| Crystal | Space group | Functional | Incompressibility [GPa] |
|---|---|---|---|
| MgCo2O4 | P4122 | r2SCAN+U | 195 |
| RbBaScMoO6 | F-43m | DFT-r2SCAN | 154 |
| Ge3SiO8 | #65 | DFT-r2SCAN | 266 |
| Ni15Mg8AgO24 | #8 | r2SCAN+U | 192 |
| Bi3GeVMoO12 | #11 | DFT-r2SCAN | 34 |
| HfAl4C4 | R-3m | DFT-r2SCAN | 188 |
| MgK2SiS4 | #121 | r2SCAN+rVV10 | 33 |
| Ta10BaS4 | #123 | DFT-r2SCAN | 114 |
| Ca3La2Ni7 | P-3m1 | r2SCAN+rVV10 | 78 |
| Cr3Al2CuS8 | #160 | DFT-r2SCAN | 98 |
| Cd11Hg9Te4S16 | #81 | r2SCAN+rVV10 | 57 |
| Ac5Si4 | P6/mmm | DFT-r2SCAN | 55 |
| TaHf2O2N | #38 | DFT-r2SCAN | 255 |
| Cu2NiSi | P21/m | DFT-r2SCAN | 187 |
| CsZr3Se6 | Cm | DFT-r2SCAN | 24 |
| GaBe2PN4 | #31 | DFT-r2SCAN | 226 |
| lanthanum disilicide | #191 | r2SCAN+rVV10 | 85 |
| Pd2Cs3 | #148 | DFT-r2SCAN | 6 |
| PdNi7 | #225 | DFT-r2SCAN | 194 |
| Cu5KSi3 | #63 | DFT-r2SCAN | 92 |
| TiMnO4 | #13 | r2SCAN+U | 228 |
| SnGa2ZnLi4O8 | #96 | r2SCAN+rVV10 | 136 |
| PaNa2I6 | #58 | r2SCAN+rVV10 | 15 |
| CeCmO4 | #166 | DFT-r2SCAN | 180 |